orthorhombic Ni4Co3FeB4 (Amm2) was studied in r²SCAN, where its formation enthalpy equals -0.23 eV per atom. cubic ordered InSb0.25P0.75 (P-43m) was studied in DFT-LDA, where its formation enthalpy equals -0.14 eV per atom.